Calculated properties

We ran RPBE//r²SCAN+rVV10 on the etch step (*Ge)SiF3 → *GeF + SiF2(g) (SiF2 leaving; once the site has reacted with 2 F2; Ge in place of three of the site's Si neighbours) on Si(100)-(2×1) passivated with one F per dimer atom (two per dimer) (1.18 nm² slab cell) (remark: r2SCAN+rVV10 missed its lab check on desorption) and found that its overall reaction energy to the desorbed products is 2.09 eV and its E_des of the gaseous product is -0.06 eV.
We ran rev-vdW-DF2 on the band of the O-H stretch of weakly hydrogen-bonded OH bonded to Si (one mode per cell) at the reacting site after the step O-MoCl4* + H2O → O-MoCl3(OH)* + HCl (earlier: MoCl5 binds at O-H and loses Cl as HCl) on OH-terminated α-cristobalite SiO2(101) with 4.9 single Si-OH groups per nm² (1.6 nm² per periodic cell) (remark: not checked against measurements; the product may have lower forms) and found that its absolute IR intensity A per cell (E-field perpendicular to the surface) is 84 km/mol.
We ran CCSD(T)//ωB97X-D3(BJ) on the gas-phase dissociative electron attachment e⁻ + SiCl(OEt) → SiCl + OEt⁻ (remark: not checked against measurements) and found that its minimum energy thermochemically required for the reaction at 0 K is 3.19 eV.
We ran RPBE//rev-vdW-DF2 on the elementary step Ru(CH2CHCH2)* + O* → Ru(CH2CCH2)* + OH* on Ru(0001) (remark: this method puts whole depositions too far uphill) and found that its energy of reaction with all species adsorbed separately is 1.16 eV.
When *CH3C(CH2)CH3 → *CH3C(CH)CH3 + *H over Cu(111) is calculated with r²SCAN+rVV10//rev-vdW-DF2 (remark: the same calculation in rev-vdW-DF2 missed its lab check), the reaction barrier measured from the adsorbed reactant is 1.39 eV and the apparent activation energy relative to the gas-phase reactant is 0.67 eV.
When an In atom (bonded to 5 O; 2.79 Å from the defect) at an O vacancy holding one H (charge -1; as H on metal; the missing O was bonded to 3 In; nearest metals Ga at 1.6 Å, In at 2.1 Å, In at 2.1 Å, In at 2.2 Å and In at 3.9 Å) in amorphous In-Ga-Zn oxide (In:Ga:Zn = 10:1:1) is calculated with r2SCAN (remark: such values missed their lab check, which had only other elements; a learned potential made the glass; it may ionize in a larger cell; metals trap two of the electrons, and in HSE06 such forms are almost never as stable as charge +1), the ¹¹⁵In C_Q is -173 MHz and the η (EFG) is 0.12.
When the reaction acetone → acetone* (bound by its C and its O) on amorphous Al2O3 surface bearing 7.2 OH groups per nm² (in-plane cell area 1.11 nm²) is calculated with rev-vdW-DF2//r²SCAN+rVV10 (remark: r2SCAN+rVV10 missed its lab check on barriers; a lower path may exist; one patch of a glass that a learned potential made; the slab has a lower form), the transition-state level, with the zero of energy at the separated reactants is 0.07 eV.
When a C atom (bonded to 3 H and C; one of 3 alike) of intact adsorbed AlEt3 on bare TiN(100) (coverage 0.86 per nm²) is calculated with r²SCAN ΔSCF on r²SCAN+rVV10 geometries (remark: its lab check passed, but had no case like this; the hole is probably overscreened in this small cell), the C 1s core-level binding energy relative to EF (calibrated against one experimental peak) is 285.70 eV.
When the product complex of the gas-phase ligand exchange Rh(CH2CHCH2)3 + AlCl3 → Rh(CH2CHCH2)2Cl + Al(CH2CHCH2)Cl2 (singlet) is calculated with PW6B95-D3(BJ)//ωB97X-D3(BJ) (remark: not checked against measurements), the enthalpy minus the summed enthalpies of the isolated reactants, all at 298 K is -102.4 kJ mol⁻¹.
We ran ωB97M-V//PBE0-D3(BJ) on the gas-phase reaction Ta(NtBu)(NEt2)3 + NH3 → Ta(NtBu)(NH2)(NEt2)2 + HNEt2 (remark: not checked against measurements) and found that its reaction enthalpy change, ΔH_rxn (298 K) is 5.9 kJ mol⁻¹, its reaction free energy at 298 K and 1 bar is -9 kJ mol⁻¹, its reaction free energy at 500 K and 1 bar is -21 kJ mol⁻¹ and its reaction free energy at 700 K and 1 bar is -34 kJ mol⁻¹.
We ran r²SCAN+rVV10 on the coherent interface of Ir(111) with Ru(0001) (matched at 1:1 surface cells, rotated by 0°, Ru strained by 0.5% and 0.5%) (remark: the same calculation in r2SCAN missed its lab check; an idealized interface) and found that its work of adhesion (W_adh) is 6.35 J/m².
We ran r2SCAN on the Σ31 (7-32)[11-2] symmetric tilt grain boundary in bcc Nb (remark: this method missed its lab check) and found that its GB energy is 1.042 J/m² and its ΔV/A is 0.17 Å.
When the gas-phase reaction Zn(OMe)2 + H2O → Zn(OH)(OMe) + MeOH is calculated with transition-state theory on CCSD(T)//PBE0-D3(BJ) (remark: not checked against measurements; the saddle lies below the separated products; the reactants first form a complex; the barrier from the reactants' complex may be much higher), the lg(k′/s⁻¹) at 200 °C and 100 Pa coreactant partial pressure, pseudo-first-order is 5.4, the lg(k′/s⁻¹) at 300 °C and 100 Pa coreactant partial pressure, pseudo-first-order is 4.9 and the lg(k′/s⁻¹) at 400 °C and 100 Pa coreactant partial pressure, pseudo-first-order is 4.5.
When V_O containing one H in amorphous In_1Ga_1Zn_2O_x (charge +1, H coordinated by Ga at 1.60 Å and In at 2.10 Å, nearest-neighbour O of H at 2.83 Å) is calculated with r2SCAN (remark: a learned potential made the glass; this method's wavenumbers just missed their lab check), the highest H vibrational frequency in the harmonic approximation is 1708 1/cm and the net charge on H by Bader partitioning is -0.42 e.
When a freestanding (01-12)-oriented α-Ga2O3 (corundum structure, R-3c) film 8 cation layers thick (indices for (a, b, c) = (5.0, 5.0, 13.4) Å, 1 H2O(ads) per 27 Å² on each side) is calculated with LDA on r²SCAN+rVV10 geometries (remark: the same calculation in r2SCAN+rVV10 missed its lab check), the γ_surf (mean of both faces, relative to the crystal and free H2O at 0 K) is 0.58 J/m² and the total-energy change on adsorption per H2O added to the pristine slab (negative if stabilizing) is -1.695 eV.
We ran a collision-limit estimate on CCSD(T)//PBE0-D3(BJ) on the gas-phase reaction WF2(OH)4 → WF(OH)4 + F (remark: not checked against measurements) and found that its log10 of an upper bound on the high-pressure rate constant in s⁻¹ at 200 °C is -32.4, its log10 of an upper bound on the high-pressure rate constant in s⁻¹ at 300 °C is -23.9 and its log10 of an upper bound on the high-pressure rate constant in s⁻¹ at 400 °C is -17.9.
We ran HSE06 on r²SCAN geometries on a Zn atom (bonded to 4 O; 3.59 Å from the defect) at interstitial H (charge +1; as a hydroxyl; nearest metals Zn at 2.4 Å, In at 2.7 Å, Zn at 2.9 Å, Ga at 3.0 Å and Zn at 3.0 Å) in amorphous InGaZnO4 (cooled at 3 K/ps) (remark: such values missed their lab check; a learned potential made the glass; includes a lasting rearrangement of the glass) and found that its ⁶⁷Zn quadrupolar coupling constant C_Q is 26.3 MHz.
We ran LAK ΔSCF on r²SCAN geometries on an O atom (neighbours Ga at 1.84 Å (which has 4 O), Zn at 1.87 Å (3 O), Zn at 1.94 Å (4 O); 2.41 Å from the defect) at an O vacancy (charge +2; the missing O was bonded to 1 Ga and 3 Zn; nearest metals Zn at 2.1 Å, Zn at 2.2 Å, Zn at 2.3 Å, Ga at 2.4 Å and Zn at 3.5 Å) in amorphous Ga-Zn oxide (Ga:Zn = 1:5) (remark: not checked against measurements; a learned potential made the glass; includes a lasting rearrangement of the glass; without the cell's charged background, about 0.2 eV higher per unit of positive charge) and found that its XPS chemical shift ΔEb of the O 1s level relative to its mean in the defect-free film is 0.44 eV.
We ran PBE0-D3(BJ) on r²SCAN+rVV10 geometries on one CO molecule in hydrogenated amorphous silicon carbonitride (SiCN:H) with 39% H (modelled as Si36N22C28H54) (at one cell's bottleneck, centred 2 Å from the nearest atom of the undisturbed glass, closest contact C to H 2.14 Å) (remark: not checked against measurements; the glass is a bond-switching model; for the intact gas, which may also react with the glass) and found that its Ea for permeation (highest transition state on the easiest route through the glass vs. the free gas) is 0.29 eV and its diffusion barrier (highest point on the lowest-barrier path through the glass, relative to the lowest-energy site) is 0.50 eV.
When a substitutional Sn impurity at the Y site (Sn_{Y}) in trigonal yttrium oxide fluoride is calculated with r²SCAN with HSE06 band edges (remark: such peaks were too low in GaN; this method missed its lab check on levels), the emission peak energy for radiative hole capture in charge state -1 is 2.16 eV.
We ran r²SCAN with HSE06 band edges on a W interstitial (W_{i}) in c-boron nitride (best-case growth conditions for incorporation, μ_W = 0 eV with the elemental standard state as zero) (remark: a lower state may be missing; an unsure finite-size correction; not checked against measurements) and found that its defect formation energy at the valence band maximum (q = +4) is 13.83 eV and its defect formation energy at the valence band maximum (q = +3) is 13.25 eV.
When the gas-phase dissociative ionization e⁻ + Si(tBu)F3 → SiF3 + tBu⁺ + 2 e⁻ is calculated with PBE0-D3(BJ)//ωB97X-D3(BJ) (remark: not checked against measurements), the minimum energy thermochemically required for the reaction at 0 K is 10.44 eV.
We ran CCSD(T)//ωB97X-D3(BJ) on the gas-phase DEA reaction WO2Br2 + e⁻ → WO2Br⁻ + Br (remark: not checked against measurements; some of this molecule's thresholds have a large triples correction) and found that its minimum energy thermochemically required for the reaction at 0 K is 1.31 eV.
We ran ωB97M-V//ωB97X-D3(BJ) on gaseous TaEtCl⁺ (triplet, rearranged, cation of: chloro(ethyl)tantalum) (remark: the singlet is spin-contaminated, so the true gap is probably about twice this) and found that its electronic energy of the singlet state with respect to the triplet state is 0.10 eV.
We ran DLPNO-CCSD(T)/CBS//B3LYP-D4 plus ωB97M-V/SMD solvation with no outer waters on the reaction [TaO(OH)3(H2O)2] + C3H6O3 ⇌ [Ta(C3H4O3)(OH)3(H2O)] + 2 H2O in aqueous solution (ligand, in any protonation state: L-lactate) (remark: not checked against measurements, and ωB97M-V/SMD's mean absolute error on binding constants is 8.1 log units) and found that its log K at 25 °C is 6.8.
We ran HISS on a Si dangling bond (backed by three N) near the interface of Si3N4 on the polar faces of GaN (5.1 Å into the amorphous Si3N4 from interface 2, the N face, (000-1), of GaN against Si3N4) (remark: one site in one model; shallow levels aren't counted) and found that its thermodynamically stable charge state for EF at the GaN valence band maximum is 1 e and its most stable defect charge when the Fermi energy is at the bottom of the GaN conduction band is -1 e.
We ran r2SCAN on Ni interstitial migration in molybdenum mononitride (Pnma) (b < c < a) and found that its Bader charge of Ni in the lowest-energy configuration is 0.24 e, its magnetic moment of Ni in the lowest-energy state is 0.0 Bohr magnetons, its relaxation volume Ω_rel of the lowest-energy state is 12.2 Å3 and its shortest Ni-N distance in the lowest-energy state is 1.81 Å.
We ran BEEF-vdW on rescaled rev-vdW-DF2 geometries on the CoSi(100) slab with one Sb atom substituted at the Si site 0.6 Å below its Co/Si-terminated surface (Sb displaced from the lattice site after relaxation) (remark: the same calculation in rev-vdW-DF2 missed its lab check on pure metals) and found that its ΔE_seg (this site minus the equivalent site at 4.4 Å depth) is -1.96 eV.
When the gas-phase ion-pair formation e⁻ + GeH2(vinyl) → GeH(vinyl)⁺ (rearranged) + H⁻ + e⁻ is calculated with r²SCAN-D4//ωB97X-D3(BJ) (remark: not checked against measurements), the minimum energy thermochemically required for the reaction at 0 K is 9.02 eV.
We ran r²SCAN+rVV10 on a gain peak (mostly the Ge-H stretch of GeH bonded to four Ge) in the infrared difference spectrum (after less before, reacting groups only, field normal to the surface, 20 cm-1 line width) of the step GeH3* → GeH* + H2(g) (at two bonded surface atoms (Ge-GeH3 and Ge-H)) on otherwise H-covered Ge(110) (1.4 nm² cell) (remark: not checked against measurements; this method's intensities are noisy on Si and Ge, and weak ones by twofold or more; the product may have lower forms) and found that its IR intensity increase ΔI per cell, as one line of the same peak height is 2.1 km/mol.
When an O atom (bonded to 2 In and 1 Ga; 2.56 Å from the defect) at an O vacancy holding two H (charge +2; as one H on metal and a hydroxyl; the missing O was bonded to 1 In and 2 Ga; nearest metals Ga at 2.0 Å, In at 2.0 Å, Ga at 2.5 Å, Zn at 3.5 Å and Ga at 3.5 Å) in amorphous phase of In-Ga-Zn-O with 2:3:1 cation stoichiometry is calculated with r2SCAN (remark: such values missed their lab check; a learned potential made the glass), the NQCC C_Q for ¹⁷O is 4.62 MHz and the η (EFG) is 0.42.
We ran ωB97M-V//ωB97X-D3(BJ) on the metathesis reaction ZrCl4 + SiH2Cl2 → ZrHCl3 + SiHCl3 in the gas phase and found that its Eckart tunneling correction factor for the highest transition state at 100 °C is 1, its Eckart tunneling correction factor for the highest transition state at 200 °C is 1, its Eckart tunneling correction factor for the highest transition state at 300 °C is 1 and its Eckart tunneling correction factor for the highest transition state at 400 °C is 1.